First-principles data

reaction Ti(CH3)* + H* → Ti* + CH4* on Si-terminated C49-TiSi2(021) (axes a < c < b) / r2SCAN+rVV10//rev-vdW-DF2 (remark: this method puts whole depositions too far uphill) / surface reaction energy ΔE, each adsorbate in its own cell: 0.33 eV
HCl* → Cl* + H* on Cl-precovered Mo(110) (8.9 Cl atoms/nm²), cell cross-section 1.12 nm^2 / RPBE//rev-vdW-DF2 (remark: not checked against measurements; the layer rearranges into a higher form than its reference, and a lower one may exist) / surface reaction energy ΔE, each adsorbate in its own cell: 0.27 eV
clean Ru(0001) surface, reaction HfCl4 → HfCl3* + Cl* at a full inhibitor layer of butanal (bound by butanal → C4H7O* + ½ H2; 3.8 per nm²), less one molecule per cell,, simulation cell cross-section 1.57 nm² / optB88-vdW//r2SCAN+rVV10 (remark: not checked against measurements; the inhibitors move aside, over an unknown barrier) / ΔE, separated reactants → adsorbed products: -2.52 eV
reaction MoOCl4* + Si* → MoOCl3* + SiCl* on Mo/Si-terminated tetragonal MoSi2(110) / RPBE//rev-vdW-DF2 (remark: this method puts whole depositions too far uphill) / surface reaction energy ΔE, each adsorbate in its own cell: -0.52 eV
amorphous phase of SiO₂, reaction Si-O + HCl → Si-Cl + H-O of one molecule with one Si-O bond, single typical site: bond length 1.62 Å, Si under attack with 4 O neighbors, departing O with 2 Si neighbors and a bond angle of 140° / r2SCAN on r2SCAN+rVV10 geometries (remark: the same calculation in r2SCAN+rVV10 missed its lab check on reaction energies; a learned potential made the glass; the attacked bond doesn't fully break) / reaction energy relative to the gas-phase molecule and the pristine glass (negative = exothermic): 1.44 eV
amorphous Si3N4 with 4.3 NH2 and 4.3 NH per nm², reaction Ru(tmm)(CO)3 → Ru(tmm)(CO)2* + CO (Ru(tmm)(CO)3 = tricarbonyl(trimethylenemethane)ruthenium) at a full inhibitor layer of acetic acid (bound by AcOH + NH2* → C2H3O2* + NH3; 4.3 per nm²), 1.16 nm² cell / HSE06-D3(BJ)//r2SCAN+rVV10 (remark: not checked against measurements; its edge-sharing tetrahedra may be unusually reactive; one patch of a glass that a learned potential made; the slab has a lower form) / reaction energy from the separated reactants to the separated products: 1.42 eV
dissociation of adsorbed AlH₂(N(CH₃)₂) into adsorbed AlH₂ and adsorbed N(CH₃)₂ on W(110) / RPBE//rev-vdW-DF2 (remark: this method puts whole depositions too far uphill) / surface reaction energy ΔE, each adsorbate in its own cell: -0.03 eV
amorphous TiO2 with 4.1 OH per nm², reaction SiMe3(NMe2) → SiMe3* + NMe2* (SiMe3(NMe2) = (dimethylamino)trimethylsilane), 1.46 nm² cell / HSE06-D3(BJ)//r2SCAN+rVV10 (remark: not checked against measurements; one patch of a glass that a learned potential made) / ΔEr for forming the adsorbed products from the non-interacting reactants, with the surface annealed: -1.46 eV
a-HfO₂ slab with 6.7 surface OH per nm², reaction O-H* + HfCp2Cl2 → O-Hf(C5H5)2Cl* + HCl (HfCp2Cl2 = dichlorobis(cyclopentadienyl)hafnium) at a full inhibitor layer of acetylacetone (enol) (bound by Hacac + OH* → C5H7O2* + H2O; 3.3 per nm²), less one molecule per cell,, simulation cell cross-section 1.19 nm² / rev-vdW-DF2//r2SCAN+rVV10 (remark: not checked against measurements; a spectator ligand has slipped on or left its metal; one patch of a glass that a learned potential made) / reaction energy from the separated reactants to the separated products: 2.71 eV
dissociation of adsorbed CH₃CHC into adsorbed CH₂CHC and H on Ir(211) / optB88-vdW//rev-vdW-DF2 (remark: not checked against measurements) / surface reaction energy ΔE, each adsorbate in its own cell: -0.43 eV
conversion of surface-bound RhCl(CO)₂ and BH₂ into surface-bound Rh(CO)₂ and BH₂Cl on Rh(111) / rev-vdW-DF2 (remark: this method puts whole depositions too far uphill) / surface reaction energy ΔE, each adsorbate in its own cell: 0.14 eV
Si(001) 2×1 surface without co-adsorbates, reaction GeH3* → GeH2* + H* (decomposition of an adsorbed fragment; the group's H moves to a surface Si atom that is three or more bonds from its site, and its Ge atom bonds to a surface Si atom that is two bonds from its site) at the two atoms of one dimer (Si-GeH3 and Si-H), periodic surface cell, 2.36 nm² / HSE06-D3(BJ)//r2SCAN+rVV10 (remark: not checked against measurements; the path was followed in a higher electronic state) / reaction energy (negative = exothermic): -0.69 eV